{"formula": "Y6ZnTe2", "sg": "Pnma", "xc": "r2SCAN+rVV10", "PDOS(EF) of yttrium 4d orbitals per eV per atom of Y": 0.72, "PDOS(EF) of zinc 3d orbitals per eV per atom of Zn": 0.018, "PDOS(EF) of tellurium 5s orbitals per eV per atom of Te": 0.007, "PDOS(EF) of tellurium 5p orbitals per eV per atom of Te": 0.047}
{"formula": "Pd3Bi", "sg": "Pmmn, no. 59", "xc": "r²SCAN", "theoretical band gap [eV]": 0.00}
{"formula": "Ce5Si3", "sg": "I4/mcm", "xc": "r²SCAN", "closest Si–Si contact distance [Å]": 2.48, "closest Ce–Ce contact distance [Å]": 2.94, "NN Ce–Si separation [Å]": 3.03}
{"formula": "SrPb(CN2)Cl2", "sg": "Cm, no. 8", "xc": "r2SCAN + SOC", "spin-splitting energy ΔE (VB) [meV]": 2, "valence-band linear Rashba/Dresselhaus spin-splitting coefficient [eV Å]": 0.15, "spin splitting of the conduction band [meV]": 180, "spin-splitting coefficient αCB [eV Å]": 0.67}